* KCuMnTe3 in P21/m: r2SCAN+rVV10 states at the Fermi level per eV per atom of its element (Cu 3d) 0.22, states at the Fermi level per eV per atom of its element (Mn 3d) 0.40, states at the Fermi level per eV per atom of its element (Te 5s) 0.014, states at the Fermi level per eV per atom of its element (Te 5p) 0.66
* GdBi3O4Cl4 in Pmm2: r2SCAN+rVV10 mean Bader basin volume (Gd) 14.8 Å³, mean Bader basin volume (Bi) 18.2 Å³, mean Bader basin volume (O) 11.8 Å³, mean Bader basin volume (Cl) 25.8 Å³
* RbTlCu2Cl4 (rubidium thallium copper chloride) in I222: hybrid DFT (HSE06) calculated least direct gap 4.25 eV, calculated band gap with spin-orbit coupling 3.44 eV, calculated least direct gap with spin-orbit coupling 3.47 eV
* K4AgCd3F12 (potassium silver cadmium fluoride) in Im-3m: DFT (r2SCAN) electrons per atom (filled shells, F 2p) 5.8, band centre from the valence band top (filled shells, F 2p) -3.38 eV